Calculated properties

Task: estimate the BLYP result for orthorhombic MnRb$_{2}$Br$_{4}$ [Fmmm] (uniaxial ε_[001] = +2%, ε$_{⊥}$ = 0).
Answer: net moment 0.0 μB/atom

Task: estimate the r2SCAN-L result for tetragonal InAu$_{6}$Cr [P4/mmm] (alternating spin-up and spin-down (110) planes).
Answer: net moment 0.0 μB/atom

Task: estimate the rev-vdW-DF2 result for trigonal Pd$_{3}$TeS$_{3}$Se$_{2}$ [P3m1].
Answer: density of states within about 0.2 eV of the Fermi level 0.430 states/eV per atom

Task: estimate the BEEF-vdW result for rhombohedral Si$_{7}$C$_{5}$Ge$_{2}$ [R3m] (remark: doubtful: it includes the strain energy of another functional's geometry).
Answer: energy of formation 0.1 eV/atom

Q: What does HSE give for orthorhombic InAl$_{2}$Fe$_{3}$Co$_{6}$ [Immm] (uniaxial [100] strain of -2.25%)?
A: The net moment is 1.4 μB/atom.

Task: estimate the GGA-PBEsol result for Au5Sn [P2/m].
Answer: mean distance from the Sn site to its 12 nearest neighbours 2.947 Å

Q: What does GGA-PBEsol give for SrMg2Nb2O8 [R3m]?
A: The theoretical smallest direct gap is 3.614 eV.

Q: What does HSE give for monoclinic NiNa$_{4}$O$_{4}$ [C2/m]?
A: The largest spin moment on one atom is 1.015 μB.